Formula & Space group & Case & Theory & Remark & Result \\
\hline
hydroxylated monoclinic HfO$_{2}$(-111) surface (2.3 terminal OH/nm², 2.3 bridging OH/nm²) & - & N atom (bonded to 3 C, and to Hf of the surface) of intact adsorbed NMe3, θ = 0.76 nm⁻² & r2SCAN ΔSCF on r2SCAN+rVV10 geometries & not checked against measurements & core-level N 1s binding-energy shift (relative to N bonded to 3 C in gaseous NMe3) 0.07 eV; initial-state part of the N 1s shift (relative to N bonded to 3 C in gaseous NMe3) 1.59 eV; final-state (screening) part of the N 1s shift (relative to N bonded to 3 C in gaseous NMe3) -1.52 eV \\
Mg at the Σ9 symmetric tilt GB in bcc Mo with boundary plane (114) and tilt axis [1-10] & - & GB solute coverage = 1.19 atoms nm⁻² & GGA-PBEsol & the same calculation in r2SCAN missed its lab check & solute segregation energy from its most stable site in bulk Mo to the most favourable segregation site (negative for exothermic segregation) -1.06 eV \\
interstitial H in a non-crystalline In-Ga-Zn mixed oxide (In:Ga:Zn = 2:3:1 by moles of metal) & - & 174-atom cell, configuration 8 & HSE06 & a learned potential made the glass; not checked against measurements; the RPA puts such levels lower in energy & position of the (+1/-1) defect level below the bottom of the conduction band (energetically most favourable site for each charge, hydride centres only at -1) -0.76 eV; energy of the conduction band minimum relative to the (+1/-1) transition level, between each charge state's most favourable site -0.45 eV \\
ZrO$_{2}$ in the tetragonal P42/nmc phase with 6.25% titanium substitution on the cation sublattice & - & in-plane lattice fixed to the polar phase's (001) plane at -1% biaxial strain, most stable orientation of this phase, one Zr$_{30}$Ti$_{2}$O$_{64}$ special quasirandom structure & GGA-PBEsol & the same calculation in r2SCAN+rVV10 missed its lab check & mean static dielectric constant at fixed strain 50.7; ε$_{⊥}$ at constant strain (4-fold axis in-plane) 69.9; ε$_{min}$^S (static, smallest principal value) 20.0; middle eigenvalue of the static dielectric tensor at fixed strain 58.6; maximum principal static dielectric constant, strain-clamped 73.4 \\
clean Si(001)-2×1, with its top layer of Ge & - & reaction Ga (second layer) + Ge (top layer) → Ga (top layer) + Ge (second layer) (direct exchange between the top two layers; the two bonded atoms swap places directly, with no adatom or vacancy to help), 2.36 nm² cell & transition-state theory on r2SCAN+rVV10 & not checked against measurements & log10 of the rate coefficient in s⁻¹ for the barrier crossing out of an intermediate at 400 °C 5.6; log10 of the rate coefficient in s⁻¹ for the barrier crossing out of an intermediate at 600 °C 7.4; log10 of the rate coefficient in s⁻¹ for the barrier crossing out of an intermediate at 800 °C 8.5; log10 of the rate coefficient in s⁻¹ for the barrier crossing out of an intermediate at 1000 °C 9.3 \\
HF attack on a GeF$_{3}$-SiH$_{3}$ cluster representing SiGe with Ge–Si bond rupture in aqueous medium & - & explicit solvation by 3 further H2O, 1 mol dm⁻³ etchant, by an associative mechanism & ωB97M-V/SMD//B3LYP-D4 & this method missed its lab check; ωB97M-V's barriers for Ge and SiGe are far above those from measured etch rates & Δ‡G at 25 °C (greatest increase from the reactants or any preceding local minimum) 180.7 kJ mol⁻¹; common logarithm of the transition-state theory (TST) rate per bond per second in 1 molar etchant at 25 °C -18.9; common logarithm of the per-bond second-order rate constant k$_{2}$ in L mol⁻¹ s⁻¹ (Eyring theory, 25 °C, infinite dilution) -18.9 \\
bare amorphous InGaZnO4 & - & O atom (bonded to Ru, and to In of the surface) of intact adsorbed RuO4, coverage 0.86 per nm² & r2SCAN ΔSCF on r2SCAN+rVV10 geometries & not checked against measurements; one small patch, and a learned potential made the glass & initial-state component of the O 1s binding energy shift with respect to O bound to Ru in gaseous RuO$_{4}$ -0.58 eV \\
gaseous TiF2(OH) & - & name: difluoro(hydroxo)titanium & ωB97X-D3(BJ) & - & q$_{Hirshfeld}$(Ti) 0.72 e; q$_{Hirshfeld}$ per F atom -0.27 e; Hirshfeld (stockholder) charge of coordinated OH -0.17 e; Hirshfeld spin on Ti 0.99; Hirshfeld spin on each F 0.00; Hirshfeld spin density on the hydroxide ligand 0.01 \\
surface step cyclo[CH(SiCl$_{2}$)CHCHCHCH]* → (Cp)* + SiCl$_{2}$* on the Ru/Si-terminated CsCl-type RuSi(110) surface & - & - & harmonic transition-state theory on r2SCAN+rVV10//rev-vdW-DF2 & the same calculation in rev-vdW-DF2 missed its lab check on barriers & log10 k$_{fwd}$ (s⁻¹) at 200 °C 2.0; log10 k$_{fwd}$ (s⁻¹) at 300 °C 4.0; log10 k$_{fwd}$ (s⁻¹) at 400 °C 5.3; common logarithm of the rate constant of the back reaction in s⁻¹ per site, at 300 °C and unit coverages 6.9 \\
zinc-blende CdS & F-43m & O on S's site, with the pure elements as reservoirs & rev-vdW-DF2 with HSE06 band edges & not checked against measurements & ΔH$_{f}$ (E$_{F}$ = E$_{VBM}$ + E$_{g}$/2) -0.51 eV; defect charge state q (E$_{F}$ at midgap) 0.00 e \\
wurtzite AlN with Mg on 8.33% of the cation sites and Si on 8.33% of the cation sites & - & (0001) film at 0% biaxial strain, one quasi-random Al40Mg4Si4N48 cell & r2SCAN+rVV10 & not checked against measurements & stiffened longitudinal acoustic velocity along c 10.94 km/s \\
decomposition of adsorbed Al(CH$_{3}$CH(CH$_{2}$)CH$_{3}$)Cl$_{2}$ to surface-bound Al(CH$_{3}$CH(CH$_{2}$)CH$_{3}$)Cl and one Cl adatom on the Al-terminated (100) surface of RuAl & - & - & harmonic transition-state theory on rev-vdW-DF2 & this method missed its lab check on barriers & log10 k$_{fwd}$ (s⁻¹) at 200 °C 7.6; log10 k$_{fwd}$ (s⁻¹) at 300 °C 8.6; log10 k$_{fwd}$ (s⁻¹) at 400 °C 9.3; common logarithm of the rate constant of the back reaction in s⁻¹ per site, at 300 °C and unit coverages 12.0; log10 of the reactive sticking coefficient at 300 °C 0.0 \\
the gas-phase dissociative ionization e⁻ + LaOBr → LaBr + O⁺ + 2 e⁻ & - & - & PBE0-D3(BJ)//ωB97X-D3(BJ) & not checked against measurements; a ground state's spin is unsure & thermochemical reaction threshold ΔE(0 K) 21.34 eV \\
TaSi2 & P6222 & Ag migration by the vacancy mechanism, on Si's site, paired with a vacancy of Si & optB86b-vdW on r2SCAN geometries & not checked against measurements & binding energy of the solute–vacancy pair (positive values mean binding) 0.03 eV \\
gas-phase ion-pair formation e⁻ + Rh(EtCp)(C2H4)2 → Rh(EtCp)(C2H4)⁻ + C2H4⁺ + e⁻ & - & - & B2GP-PLYP-D3(BJ)//ωB97X-D3(BJ) & not checked against measurements & thermochemical reaction threshold ΔE(0 K) 11.24 eV \\
RuCpEt(CO)2 adsorbed on bare TiN(100) & - & non-dissociative adsorption, θ = 0.86 nm⁻² & r2SCAN+rVV10 & this method missed its lab check & ΔE$_{ads}$ (negative means binding) -1.76 eV \\